DFT-PBE run on CuSiP2 (I-42d, tetragonal), (001) in-plane biaxial strain of +2.4% finished: mean atomic volume = 18.6 Å³/atom
DFT-PBE run on indium lithium oxide (In3Li5O4) (Pm, monoclinic) finished: mean atomic volume = 15.5 Å³/atom
DFT (LDA) run on intermetallic TaRu3 (Pm-3m, cubic), +1.5% axial strain in the [110] direction finished: mean atomic volume = 14.1 Å³/atom
DFT-PBEsol run on intermetallic CoCu2Al3 (P4/mmm, tetragonal) finished: mean atomic volume = 12.3 Å³/atom